Calculated properties

SnGeSi2O8 (Imm2), neutral H interstitial, 36-atom cell, from the pure elements / PBEsol / ΔEf 1.88 eV